First-principles data

Mn8Ge (I4/mmm) (gap: HSE06, wavelength: 365, period: 100, width: 30, height: 150) was studied in PBEsol, with independent particles, where its Re(ñ) of the film at 365 nm equals 2.41 and its thin-film extinction coefficient (k) at λ = 365 nm equals 4.04. Within DFT-r2SCAN, a Pt2Ge3(310) slab (Pnma) is found to have a work function of 4.7 eV. Experimentally, CoSi (P213) has a work function of 4.87 eV (polycrystal). Within r2SCAN+rVV10, a FeSi-type cobalt monosilicide(210) slab (no spin) is found to have a work function of 4.9 eV. a LiCaP(101) slab (Pnma) was studied in DFT-r2SCAN, where its surface energy σ equals 1.0 J/m². Within DFT-r2SCAN, Sc5Ge2Bi2 (Cmce) is found to have a r2SCAN product λ⟨ω²⟩ of EPC constant and mean square phonon frequency of 92 meV² and an α²F-weighted log-average phonon energy from r2SCAN of 17.8 meV. Within DFT-r2SCAN, Sr2Ca2Sb2O (I4/mmm) is found to have a bulk modulus K of 49 GPa. Within DFT-r2SCAN, TiCd (P4/nmm) is found to have a largest atomic magnetic moment of 0.53 Bohr magnetons, a magnetization of 0.00 T, a Fermi-level spin polarization magnitude of 0.00 % and an energy advantage of parallel spin alignment over the best alternative arrangement of -4 meV per magnetic atom. ordered GeSe0.25S0.75 (P-1) was studied in Boltzmann equation in r2SCAN+rVV10, where its wave-like tunneling fraction of the lattice thermal conductivity at 300 K from the Boltzmann transport equation with r2SCAN equals 4.17 %, its κL anisotropy (max/min) at 300 K from the r²SCAN phonon BTE equals 5.81, its lowest principal lattice thermal conductivity at 300 K from the phonon Boltzmann equation with r2SCAN force constants equals 1.30 W/m-K, its mean fractional phonon linewidth at T = 300 K from r²SCAN Boltzmann transport calculations equals 1.22 % and its lattice thermal conductivity (κxx + κyy + κzz)/3 at 300 K (r2SCAN, BTE) equals 4.06 W/m-K. Within DFT-r2SCAN, a Cd3Mn2Te5(100) slab (I-4m2) is found to have a surface energy σ of 0.3 J/m². Er4CdS2 (Cmcm) was studied in anisotropic Eliashberg theory in r2SCAN, where its anisotropic Eliashberg Tc (r2SCAN) equals 0.2 K. The (001) surface of Na4Sn2Bi5 (P2/m) was studied in r2SCAN+rVV10, where its surface energy σ equals 0.5 J/m². Within isotropic Eliashberg theory in r2SCAN, HfZr2N3 (P-3m1) is found to have an isotropic Eliashberg Tc (r2SCAN) of 13.2 K. D0a MoNi3 was studied in DFT-r2SCAN, where its bulk modulus K equals 256 GPa. pyrite-type magnesium ditelluride was studied in G0W0@r2SCAN (with r2SCAN's spin-orbit coupling added), where its computed lowest direct G₀W₀ quasiparticle gap including SOC equals 2.10 eV and its lowest direct bandgap relative to the fundamental bandgap (one-shot GW with spin-orbit interaction) equals 0.00 eV. Within DFT-r2SCAN, an Ag2HgSiSe2S2(110) slab (Pmn21) is found to have an ionization energy of 5.5 eV. Within strained cells' stresses (r2SCAN+D4), β-arsenic(III) telluride is found to have a longitudinal elastic stiffness given to AMSET of 59 GPa. Within a learned potential, harmonic, on a structure that the potential relaxed and DFT didn't, ScInS3 (Cmc21) is found to have a lowest zone-center optical phonon frequency (MLIP, imaginary shown as negative) of -27 cm-1, a maximum phonon frequency at Γ from a machine-learned interatomic potential (no NAC) of 359 cm-1, a minimum phonon frequency over cell-doubling q-points with a machine-learned interatomic potential (negative values denote imaginary frequencies) of -32 cm-1, a largest imaginary phonon frequency from a machine-learning potential (given as negative, 0 if none) of -32 cm-1 and a phonon ω_max (MLIP) of 421 cm-1. ordered Mg0.5Zn0.5Te (Pmn21) was studied in Boltzmann equation in r2SCAN+rVV10, where its wave-like tunneling fraction of the lattice thermal conductivity at 300 K from the Boltzmann transport equation with r2SCAN equals 1.00 %, its κL anisotropy (max/min) at 300 K from the r²SCAN phonon BTE equals 1.15, its lowest principal lattice thermal conductivity at 300 K from the phonon Boltzmann equation with r2SCAN force constants equals 10.35 W/m-K, its mean fractional phonon linewidth at T = 300 K from r²SCAN Boltzmann transport calculations equals 1.00 % and its mean phonon thermal conductivity κph at 300 K calculated using r2SCAN with van der Waals corrections equals 11.0 W/m-K. Within HSE06, on the structure from r2SCAN+U, orthorhombic gallium iron oxide is found to have a clamped-ion dielectric permittivity ε(∞) of 4.61. Within DFT-r2SCAN, FePd2 (I41/amd) is found to have an E_form of -0.1 eV atom⁻¹. Within AMSET without the carriers' screening of phonons (r2SCAN's bands fitted to HSE06's, with spin-orbit coupling), Zn4SeS3 (Pmm2) (temperature: 600, bands: hse06, carriers: holes, doping: 19) is found to have a p-type carrier mobility at 600 K computed with AMSET of 13 cm² V⁻¹ s⁻¹, a hole mobility μh at 600 K along the second-highest-mobility axis (AMSET) of 8 cm² V⁻¹ s⁻¹, a relative contribution of polar optical phonons to hole scattering in the pure crystal at 600 K of 94 %, an intrinsic hole–polar-phonon scattering rate at 600 K of 176.6 per ps, a hole mobility at p = 10¹⁹ cm⁻³ and 600 K (AMSET) of 10 cm² V⁻¹ s⁻¹ and a p-type conductivity at p = 10¹⁹ cm⁻³ and 600 K (AMSET) of 16 S/cm. ScNb3C4 (Cmmm) was studied in r2SCAN, from the optical spectrum, where its intraband plasma energy ħω_p equals 5.16 eV. In2Se2S (P61) was studied in DFT-HSE06, where its E_form equals -0.7 eV atom⁻¹. Ca3UO6 (tricalcium uranate) (R-3) was studied in r2SCAN+rVV10, where its net magnetization equals 0.0 μ_B/atom.